Simulation summary

When V_In near the interface of Al2O3 with cation-terminated In0.5Ga0.5As(001) (9.3 Å into the In0.5Ga0.5As from interface 2, the lower cation-terminated (001) face of In0.5Ga0.5As against Al2O3, at a site bonded to 4 As) is calculated with TASK (remark: one site in one model; a metastable level in HSE06; the same calculation in HSE06 missed its lab check), the transition level above valence band of In0.5Ga0.5As (-1/-2) is 0.30 eV.